[r2SCAN+D3(BJ)-ATM] (11-20)-oriented CsKPtCl3Br3 surface in R3m, #160, 3.7 Å film (remark: doubtful: it includes the strain energy of another functional's geometry): surface energy per unit area = 0.17 J m⁻²
[r2SCAN0] Mg4Zn2O5Cl in Cm, #8, close pair (remark: doubtful: the cells may differ in a second way, such as a distortion that only some of them made, so their differences needn't come from the stated change): theoretical largest gap near EF = 4.128 eV, theoretical energy gap between occupied and unoccupied states = 4.128 eV
[HSE03] SnSb2Te4 in R-3m, #166, free-standing 2D crystal, 2 layers: ionisation energy = 4.89 eV
[PBE] MnFeAs in P-62m, #189: magnetic moment = 1.48 μB per atom